DFT results

Task: estimate the HSE06 result for a tin atom occupying an arsenic lattice site in In7As2Sb5 [No. 12] (substituted fraction x = 1/6).
Answer: density of states within about 0.4 eV of the Fermi level 0.463 states/eV per atom